DFT-HSE06 predicts that ScFeB2O6 (R-3) (remark: not the ground state) has a theoretical density of 3.821 g cm⁻³, a mean nearest-neighbor separation of 1.515 Å, an a of 4.687 Å, a unit-cell edge length c of 14.97 Å and a Sc-site bond length averaged over the 6 nearest neighbours of 2.128 Å.

M08-SO predicts that ZnTlF3 (Pm-3m) has a calculated energy gap of 7.45 eV.

DFT-PBEsol gives Sc2RuIr (P4/mmm) an elastic constant C13 of 113.8 GPa, an elastic constant C33 of 284.4 GPa, an elastic constant C44 of 68.81 GPa, a VRH Poisson's ratio of 0.307, an aggregate compressional wave velocity V_P of 5.234 km s⁻¹ and a polycrystalline transverse sound velocity of 2.763 km s⁻¹.

TASK gives NiYScSiO6 (R3) a magnetic moment of 0.20 μB per atom.

DFT-HSE06 predicts that A15 trivanadium silicide (uniaxially strained by -3% along [110]) has a density of states within about 0.2 eV of the Fermi energy of 0.777 states/eV per atom, a ΔE vs. the undeformed cell of -1.526 meV atom⁻¹ and a uniaxial normal stress (compression negative) of -2.250 GPa.

DFT-r2SCAN predicts that Nb2CuCS2 (P3m1) (remark: without LO-TO splitting) has a highest Γ-point phonon frequency of 614 cm^-1.

r2SCAN+D4 predicts that the potassium magnesium antimonide KMg4Sb3 (R-3m) has a mean atomic volume of 30.1 Å^3/atom.

DFT-PBEsol predicts that Ca4OS3 (Pmn2_1) has a mean atomic volume of 24.5 Å^3/atom.

HSEsol+SOC predicts that the magnesium beryllium oxide Mg2BeO3 (Cc) has a calculated energy gap of 5.92 eV.

SevenNet-0 (machine-learned potential) predicts that ordered In0.5Ga1.5PBi (Amm2) (remark: doubtful: it relaxed to a cell whose proportions differ from the given one's by over 8%) has a formation energy of -0.09 eV per atom.

r2SCAN+D3(BJ) predicts that the potassium strontium mercury antimonide KSrHgSb (F-43m) has a mean atomic volume of 32.3 Å^3/atom.

r2SCAN+rVV10 gives HfSnS2Te2 (P-3m1) a wavenumber of the lowest-lying optical phonon at the Brillouin zone centre (negative if imaginary) of 26.11 cm^-1.

r2SCAN+rVV10 predicts that Hf3Se5Te (P3m1) has a formation energy of -1.44 eV per atom.

PBEsol+DMFT gives the Ni-Pt-Al compound NiPtAl2 (Fm-3m) (same cell size and shape as NiCuAl2) a calculated energy gap of 0.00 eV.

HISS gives TaMoCSe2 (P3m1) a density of states within about 0.2 eV of the Fermi energy of 0.304 states/eV per atom.

MS0 predicts that In3PAs2 (I-4m2) (remark: doubtful: the gap is so narrow that the bands may be inverted) has an orientationally averaged effective hole mass (harmonic average) of 0.051 m_e.

rVV10 gives SnGe2Sb2Te6 (R3m) (at 2 GPa) a mean atomic volume of 30.8 Å^3/atom.

PBEsol+SOC gives the molybdenum gallium oxide MoGaO3 (P2_1/m) (remark: not the ground state) a magnetic moment of 0.60 μB per atom.

HISS gives the iron rhodium cobalt silicide FeRhCoSi (F-43m) (remark: doubtful: the cell is unstable against strain in DFT) a Voigt–Reuss–Hill shear modulus of 106.9 GPa, an aggregate Young's modulus Y (VRH) of 275.7 GPa, an elastic constant C11 of 326.9 GPa, an elastic constant C12 of 164.2 GPa, an elastic constant C44 of 128.4 GPa and a VRH Poisson's ratio of 0.290.

DFT-r2SCAN gives In2Ga4AsP3BiSb (C2) a theoretical density of 5.450 g cm⁻³, a mean nearest-neighbor separation of 2.487 Å, an a of 5.863 Å, a b-axis length of 17.85 Å, a unit-cell edge length c of 5.866 Å and a lattice angle β of the conventional cell of 90.58 degrees.

DFT-r2SCAN gives the lutetium aluminum silicide Lu2AlSi2 (Immm) an electrical resistivity at 300 K of 20.7 micro-ohm cm.

DFT-HSE06 predicts that C15b ZrNi5 (remark: without LO-TO splitting) has a highest Γ-point phonon frequency of 403 cm^-1.

optB86b-vdW predicts that IrAsTe (Pmn2_1) (+2% (100) biaxial strain, out-of-plane dimension fixed) has a ΔE vs. the undeformed cell of 15.67 meV atom⁻¹ and an average in-plane normal stress (+ tensile, − compressive) of 5.779 GPa.

PBEsol0 predicts that SnSi2 (I41/amd) (+1.6% biaxial strain in the (110) plane, other dimensions held) has a calculated energy gap of 1.17 eV.

AM05 gives the thallium cobalt fluoride TlCoF6 (R-3) a magnetic moment of 0.50 μB per atom.

HSE03 predicts that L10 manganese aluminum (-2.4% (110) biaxial strain) (remark: doubtful) has a ΔE vs. the undeformed cell of 11.23 meV atom⁻¹ and an average in-plane normal stress (+ tensile, − compressive) of -4.919 GPa.

r2SCAN+SOC predicts that TaNbAsP3 (Cm) has a calculated energy gap of 0.00 eV.

r2SCAN+D3(BJ)-ATM predicts that the cesium barium platinum oxide Cs2BaPtO4 (I-4m2) has a formation energy of -1.51 eV per atom.

DFT (LDA) predicts that La3CoSn (Pm-3m) has a formation energy of -0.36 eV per atom.

DFT-HSE06 predicts that the Pd-Cu-Al compound PdCuAl2 (P4/mmm) has a formation energy of -0.66 eV per atom.

MACE-MPA-0 (machine-learned potential) gives Ti4IrRh (P4/mmm) a wavenumber of the lowest-lying optical phonon at the Brillouin zone centre (negative if imaginary) of 95.41 cm^-1.

evGW@r2SCAN predicts that ordered Cs0.25K0.25Rb0.5LiTe (I4mm) has a calculated energy gap of 4.27 eV.